{"compound": "copper magnesium vanadium oxide CuMg2V2O8", "space_group": "No. 14", "system": "temperature: 300", "method": "Boltzmann equation in the hybrid HSE06", "mean relative phonon linewidth at room temperature (BTE, HSE06) [%]": 1.87, "proportion of lattice thermal conductivity due to interband phonon tunnelling at room temperature (Boltzmann transport, HSE06) [%]": 9.69}
{"compound": "Pb4SnTe5", "space_group": "R-3m", "system": "temperature: 300", "method": "Boltzmann equation in the hybrid HSE06", "mean relative phonon linewidth at room temperature (BTE, HSE06) [%]": 11.30}
{"compound": "orthorhombic Gd2TiO5", "system": "temperature: 300", "method": "Boltzmann equation in the hybrid HSE06", "mean relative phonon linewidth at room temperature (BTE, HSE06) [%]": 2.37, "proportion of lattice thermal conductivity due to interband phonon tunnelling at room temperature (Boltzmann transport, HSE06) [%]": 8.75}
{"compound": "aluminum molybdenum oxide AlMoO3", "space_group": "No. 15", "system": "temperature: 300", "method": "Boltzmann equation in the hybrid HSE06", "mean relative phonon linewidth at room temperature (BTE, HSE06) [%]": 0.70, "proportion of lattice thermal conductivity due to interband phonon tunnelling at room temperature (Boltzmann transport, HSE06) [%]": 1.64}
{"compound": "potassium uranium oxide KUO3", "space_group": "No. 221", "system": "temperature: 300", "method": "Boltzmann equation in the hybrid HSE06", "mean relative phonon linewidth at room temperature (BTE, HSE06) [%]": 3.59, "proportion of lattice thermal conductivity due to interband phonon tunnelling at room temperature (Boltzmann transport, HSE06) [%]": 5.56}
{"compound": "LiCa4B3N6", "space_group": "No. 229", "method": "Boltzmann equation in the hybrid HSE06", "mean relative phonon linewidth at room temperature (BTE, HSE06) [%]": 2.59}
{"compound": "Mn2Ge3O8", "space_group": "No. 12", "system": "temperature: 300", "method": "Boltzmann equation in the hybrid HSE06", "mean relative phonon linewidth at room temperature (BTE, HSE06) [%]": 1.78, "proportion of lattice thermal conductivity due to interband phonon tunnelling at room temperature (Boltzmann transport, HSE06) [%]": 3.99}
{"compound": "lead titanium oxide Pb4TiO6", "space_group": "No. 9", "method": "Boltzmann equation in the hybrid HSE06", "mean relative phonon linewidth at room temperature (BTE, HSE06) [%]": 18.53}
{"compound": "Sn5Te6", "space_group": "C2/m", "system": "temperature: 300", "method": "Boltzmann equation in the hybrid HSE06", "mean relative phonon linewidth at room temperature (BTE, HSE06) [%]": 4.77}
{"compound": "gadolinium mercury oxide Gd2HgO4", "space_group": "No. 164", "system": "temperature: 300", "method": "Boltzmann equation in the hybrid HSE06", "mean relative phonon linewidth at room temperature (BTE, HSE06) [%]": 2.36, "proportion of lattice thermal conductivity due to interband phonon tunnelling at room temperature (Boltzmann transport, HSE06) [%]": 2.37}
{"compound": "gallium chromium fluoride GaCrF6", "space_group": "No. 148", "system": "temperature: 300", "method": "Boltzmann equation in the hybrid HSE06", "mean relative phonon linewidth at room temperature (BTE, HSE06) [%]": 1.91, "proportion of lattice thermal conductivity due to interband phonon tunnelling at room temperature (Boltzmann transport, HSE06) [%]": 4.46}
{"compound": "Ba6ThO8", "space_group": "Fm-3m", "system": "temperature: 300", "method": "Boltzmann equation in the hybrid HSE06", "mean relative phonon linewidth at room temperature (BTE, HSE06) [%]": 8.88}
{"compound": "mercury zinc selenide Hg2ZnSe3", "space_group": "No. 44", "system": "temperature: 300", "method": "Boltzmann equation in the hybrid HSE06", "mean relative phonon linewidth at room temperature (BTE, HSE06) [%]": 4.70, "proportion of lattice thermal conductivity due to interband phonon tunnelling at room temperature (Boltzmann transport, HSE06) [%]": 6.56}
{"compound": "GdAgTe2", "space_group": "P-421m", "system": "temperature: 300", "method": "Boltzmann equation in the hybrid HSE06", "mean relative phonon linewidth at room temperature (BTE, HSE06) [%]": 5.20, "proportion of lattice thermal conductivity due to interband phonon tunnelling at room temperature (Boltzmann transport, HSE06) [%]": 14.69}
{"compound": "nickel platinum fluoride NiPtF6", "space_group": "No. 148", "system": "temperature: 300", "method": "Boltzmann equation in the hybrid HSE06", "mean relative phonon linewidth at room temperature (BTE, HSE06) [%]": 2.30, "proportion of lattice thermal conductivity due to interband phonon tunnelling at room temperature (Boltzmann transport, HSE06) [%]": 3.00}
{"compound": "Rb3Se2S", "space_group": "No. 189", "method": "Boltzmann equation in the hybrid HSE06", "mean relative phonon linewidth at room temperature (BTE, HSE06) [%]": 7.20}
{"compound": "Zn3Mo2O9", "space_group": "P21/m", "system": "temperature: 300", "method": "Boltzmann equation in the hybrid HSE06", "mean relative phonon linewidth at room temperature (BTE, HSE06) [%]": 13.98}
{"compound": "zinc chromium fluoride ZnCrF5", "space_group": "No. 2", "system": "temperature: 300", "method": "Boltzmann equation in the hybrid HSE06", "mean relative phonon linewidth at room temperature (BTE, HSE06) [%]": 7.41, "proportion of lattice thermal conductivity due to interband phonon tunnelling at room temperature (Boltzmann transport, HSE06) [%]": 38.51}
{"compound": "lanthanum zinc oxide La2Zn2O5", "space_group": "No. 62", "method": "Boltzmann equation in the hybrid HSE06", "mean relative phonon linewidth at room temperature (BTE, HSE06) [%]": 10.15}
{"compound": "YMnFeO5", "space_group": "Pbam", "system": "temperature: 300", "method": "Boltzmann equation in the hybrid HSE06", "mean relative phonon linewidth at room temperature (BTE, HSE06) [%]": 1.59, "proportion of lattice thermal conductivity due to interband phonon tunnelling at room temperature (Boltzmann transport, HSE06) [%]": 6.67}
{"compound": "orthorhombic perovskite scandium chromite", "system": "temperature: 300", "method": "Boltzmann equation in the hybrid HSE06", "mean relative phonon linewidth at room temperature (BTE, HSE06) [%]": 2.41, "proportion of lattice thermal conductivity due to interband phonon tunnelling at room temperature (Boltzmann transport, HSE06) [%]": 12.14}
{"compound": "yttrium copper telluride Y4CuTe3", "space_group": "No. 166", "system": "temperature: 300", "method": "Boltzmann equation in the hybrid HSE06", "mean relative phonon linewidth at room temperature (BTE, HSE06) [%]": 1.78, "proportion of lattice thermal conductivity due to interband phonon tunnelling at room temperature (Boltzmann transport, HSE06) [%]": 9.51}
{"compound": "copper manganese vanadium oxide CuMnVO4", "space_group": "No. 63", "method": "Boltzmann equation in the hybrid HSE06", "mean relative phonon linewidth at room temperature (BTE, HSE06) [%]": 19.14}
{"compound": "lanthanum cobalt nitride LaCoN3", "space_group": "No. 14", "system": "temperature: 300", "method": "Boltzmann equation in the hybrid HSE06", "mean relative phonon linewidth at room temperature (BTE, HSE06) [%]": 3.61, "proportion of lattice thermal conductivity due to interband phonon tunnelling at room temperature (Boltzmann transport, HSE06) [%]": 11.40}